{"compound": "Ru2ZnAl3", "space_group": "P4/mmm", "system": "(101) surface, 8.7 Å film", "method": "GGA-PBEsol", "work function [eV]": 4.04}
{"compound": "tetragonal RbScF2Cl2", "space_group": "P4/mmm", "system": "neutral Rb vacancy, 24-atom cell", "method": "LDA", "computed widest gap near the Fermi level [eV]": 4.069, "computed gap between filled and empty levels [eV]": 0.000}